Computed values

| Formula | Space group | System | Functional | Remark | Highest spin magnetic moment among all atomic sites [μB] | expt. |
|---|---|---|---|---|---|---|
| cesium potassium osmium oxide (Cs2K2OsO4) | C2/m, No. 12 | (010) surface plane, 9.6 Å film | AM05 | - | 1.271 | - |
| titanium tantalum oxide (TiTaO4) | P21/c, No. 14 | - | HSE12s | - | 0.766 | - |
| Cs4RhO4 | C2/m | (010) surface, 9.9 Å film | HISS | - | 1.629 | - |
| sodium gadolinium sulfide (NaGdS2) | R-3m, No. 166 | - | HSE06 hybrid DFT | - | 6.863 | - |
| scandium manganese nickel oxide (Sc2MnNiO6) | P21/c, No. 14 | (010) surface plane, 10.7 Å film | HSE06 hybrid DFT | not the ground state | 2.759 | - |
| ErSeO3Cl | Pnma, No. 62 | (010) surface plane, 6.9 Å film | TASK | - | 2.884 | - |
| AlGa2BP4 | P3m1, No. 156 | neutral vacant Ga site (site 1 of 2), 32-atom cell | WC | - | 0.251 | - |
| lead ruthenium bismuth oxide (Pb2RuBiO6) | P21/c, No. 14 | - | r2SCAN meta-GGA | not the ground state | 1.724 | - |
| scheelite-type MoSrO4 | - | H substituting for O, 2.5% H | DFT-LDA | doubtful: differences from other cells or methods may come from unequal k-meshes, smearings or other settings | 0.621 | - |
| strontium uranium nickel oxide (Sr2UNiO6) | Fm-3m, No. 225 | - | TM | - | 1.538 | - |
| CrTlO2Cl2 | Pmm2, No. 25 | nanosheet, 1 layer | DFT-LDA | - | 2.948 | - |
| cesium manganese indium chloride (CsMnInCl6) | P312, No. 149 | (11-20) surface plane, 13.1 Å film | HSE06 hybrid DFT | - | 4.625 | - |
| CaZr2TeO8 | Cmmm | P substituting for O (next to 1 Ca, 1 O and 2 Zr), 6.25% P | r2SCAN meta-GGA | doubtful | 0.584 | - |
| sodium scandium silver chloride (Na2ScAgCl6) | R3, No. 146 | neutral vacant Cl site (site 1 of 2), 30-atom cell | DFT (PBEsol) | - | 0.258 | - |
| rubidium silver chromium chloride (Rb2AgCrCl6) | Fm-3m, No. 225 | - | r²SCAN+rVV10 | - | 2.837 | - |
| yttrium nickel fluoride (YNiF5) | C2/c, No. 15 | (110) surface plane, 10.1 Å film | r²SCAN+rVV10 | not the ground state | 1.745 | - |
| chromium nitride (CrN) | I4/mmm, No. 139 | - | TASK | - | 2.883 | CrN (orthorhombic, Pnma): ordered moment = 2.4 μB (for Cr) |
| FeAlF6 | P-31c | - | DFT-LDA | - | 4.304 | - |
| Fe-Co-Pt-Ni compound Fe2Co2PtNi3 | Pmm2, No. 25 | - | HSE06 hybrid DFT | - | 3.476 | - |
| calcium tantalum oxide (Ca2Ta2O7) | Fd-3m, No. 227 | Si substituting for O (next to 4 Ca), 1 in 28 | r2SCAN meta-GGA | doubtful: two programs disagree under PBEsol | 0.864 | - |
| B1 AmP | - | - | HSEsol | - | 5.944 | - |
| tin vanadium platinum sulfide (SnVPtS6) | Cm, No. 8 | - | MGGAC | - | 1.216 | - |
| lanthanum tungsten oxide (La2WO6) | P21/c, No. 14 | Cl substituting for O (site 2 of 3), 8.33% Cl | TASK | doubtful: differences from other cells or methods may come from unequal k-meshes, smearings or other settings | 0.723 | - |
| Cs2Ni3S4 | Fmmm | (110) surface, 5.0 Å film | r2SCAN meta-GGA | - | 0.809 | - |
| hafnium vanadium tin sulfide (HfVSnS6) | Cm, No. 8 | - | r²SCAN+D3(BJ) | - | 1.110 | - |
| FeSr2O3F | I4mm, No. 107 | - | r²SCAN+rVV10 | - | 3.773 | - |
| barium silicide (BaSi2) | P4332, No. 212 | Cr substituting for Si, 1 in 16 | TM | - | 3.665 | - |
| MnPd2O6 | P-31m | - | DFT (PBEsol) | - | 2.877 | - |
| NiMnSe2O8 | P-3m1, No. 164 | neutral vacant Se site, 36-atom cell | DFT (PBEsol) | not the ground state; doubtful: the result may have an error that comes from the set-up or the analysis | 3.090 | - |
| Ba2Mn2As2O | C2/m | neutral O vacancy, 28-atom cell | r2SCAN meta-GGA | doubtful | 4.289 | - |
| H2MnP2O7 | C2/c, No. 15 | - | r²SCAN+rVV10 | - | 4.364 | - |
| cesium osmium fluoride (CsOsF6) | R-3m, No. 166 | - | DFT (PBEsol) | - | 2.074 | - |